Calculated properties

tetragonal (P42/nmc) Hf0.5Zr0.5O2 with Ba on 6.25% of the cation sites and Nb on 12.5% of the cation sites, stress-free, one quasi-random Hf13Zr13Nb4Ba2O64 cell by r²SCAN+rVV10 (remark: the tetragonal cell is distorted, and is tetragonal only on average) -> effective coordination number of Ba 7.8, mean bond length of Ba 2.549 Å, effective coordination number of O 3.0, mean bond length of O 2.109 Å
La/Sc co-doped BaTiO3 perovskite (2 La replacing Ba and 2 Sc replacing Ti per 8 f.u.), one quasi-random cell, stress-free, space group Cm by r²SCAN+rVV10 (remark: not checked against measurements) -> effective coordination number of Ba 11.8, largest displacement of Ba from its ideal site 0.10 Å, mean bond length of Ti 1.945 Å, shortest bond of Ti 1.858 Å, effective coordination number of Ti 5.3, largest displacement of Ti from its ideal site 0.20 Å
antipolar Pbca phase of Hf0.5Zr0.5O2 with Ba substituted on 3.12% of the cation sites and 1.56% of the O sites vacant for charge compensation, clamped to the polar phase's (001) plane at +3% biaxial strain, in its own lowest orientation, one quasi-random Zr16Hf15BaO63 cell by r²SCAN+rVV10 -> effective coordination number of Ba 7.4, mean bond length of Ba 2.663 Å, effective coordination number of Hf 6.6, mean bond length of Hf 2.145 Å, effective coordination number of Zr 6.6, mean bond length of Zr 2.164 Å